Simulation summary

germanium (Ge), H-Si pair (H_i–Si_Ge), at the measured lattice, charge 0, spin 1/2, about C3v symmetry, nucleus: Ge with 4 Ge at 2.44 to 2.45 Å, 5.91 Å from the atom with the most spin, mean of 3 alike by HSE (remark: this charge is never the stable one; probably depends on the cell's size; the isotropic part lacks core polarization) → ⁷³Ge principal hyperfine coupling constant of smallest magnitude -19.9 MHz, ⁷³Ge A-tensor principal component (second largest in magnitude) -20.1 MHz, largest-magnitude principal value of the ⁷³Ge hyperfine tensor -21.8 MHz